DFT results

At the AM05 level, InSnBi (Pnma) (remark: doubtful: it includes the strain energy of another functional's geometry) shows an E_form of 0.04 eV/atom.
At the DFT (PBEsol) level, Cd2Fe3Ge (R-3m) shows a total magnetic moment per atom of 1.02 μ_B/atom.